According to LDA, an arsenic substitutional on carbon ($\mathrm{As_{C}}$) (4-fold site) in C$_3$GeSi$_3$Sn (space group Amm2, no. 38) (substituted fraction x = 1/12) has a density of states within about 0.4 eV of the Fermi level of 0.128 states/eV per atom.
At the PET-OMat-S (machine-learned potential) level, a CuGa$_2$Sc$_2$(1 0 0) slab (space group P4/mbm, no. 127) (6.4 Å thick film) shows a surface energy of 1.35 J/m².
At the HSE06 level, a CsH$_3$Na$_2$(0 1 0) slab (space group Immm, no. 71) (9.5 Å thick film) shows a distance between the film's outermost nuclei of 7.226 Å and a shortest distance between two atoms of 2.167 Å.
At the r2SCAN+SOC level, a neutral tellurium vacancy defect ($\mathrm{Vac_{Te}}$) (site 1 of 3) in InTe$_5$Y$_6$ (space group C2/m, no. 12) (calculated in a cell of 36 atoms) shows a density of states within about 0.4 eV of the Fermi level of 0.431 states/eV per atom.
According to LDA, an In$_2$Ir(1 1 0) slab (space group Fm$\bar{3}$m, no. 225) (6.7 Å thick film) (remark: doubtful: it includes the strain energy of another functional's geometry) has a surface energy of 1.21 J/m².
According to r2SCAN, a lead substitutional on germanium ($\mathrm{Pb_{Ge}}$) in kesterite Cu$_2$GeS$_4$Zn (substituted fraction x = 1/4) has a lattice constant a of 5.349 Å, a lattice constant c of 10.65 Å, a mean distance from the doped site to its 4 nearest neighbours of 2.535 Å and a change in volume per atom of 2.773 %.
At the PBEsol level, a CdS$_2$SeZn$_2$(11$\bar{2}$0) slab (space group R3m, no. 160) (9.8 Å thick film) shows an ionization potential of 5.74 eV.
At the r2SCAN+SOC level, a hafnium substitutional on zirconium ($\mathrm{Hf_{Zr}}$) (5-fold site) in N$_3$Zr$_4$ (space group P$\bar{1}$, no. 2) (substituted fraction x = 1/16) (remark: doubtful: it includes the strain energy of another functional's geometry) shows a substitution energy of 0.09 eV.
At the HSE06 level, the (100) surface of Nb5W2 (space group I4/mmm) (8.0 Å film) shows a computed band gap of 0.00 eV.
At the PBEsol level, Ge$_2$SiSn$_2$ (space group Cm, no. 8) shows a density of states within about 0.4 eV of the Fermi level of 0.103 states/eV per atom, a shear modulus (Hill average) of 34.36 GPa, a Young's modulus (Hill average) of 85.84 GPa, a Poisson's ratio (Hill average) of 0.249 and a Vickers hardness (empirical estimate) of 5.189 GPa.
According to MACE-MPA-0 (machine-learned potential), Ag substituting for Fe in ε-FeSi (space group P213) (1 in 32) has a substitution energy of 2.42 eV.
At the MS2 level, a sheet of Ge2SeTe (space group Pmc21) (1 layer) shows a computed smallest direct gap of 0.983 eV.